Simulation summary

aqueous [As(HPO4)(OH)4]⁻, trigonal bipyramidal, singlet, ligand bound by 1 phosphoryl O, protonated at phosphoryl O; ligand, in any protonation state: phosphate by B3LYP-D4/C-PCM with 12 explicit outer waters -> d<sub>av</sub>(As–O_phosphoryl) 1.889 Å, mean arsenic–oxygen distance for coordinated OH⁻ 1.768 Å, number of hydrogen bonds donated to outer-sphere water molecules 4, number of hydrogen bonds accepted from outer-sphere water molecules 8